crystal & space group & functional & calculated smallest direct gap [eV] \\
\hline
BaCoPuO$_5$ & C2/c & HSE06 & 2.19 \\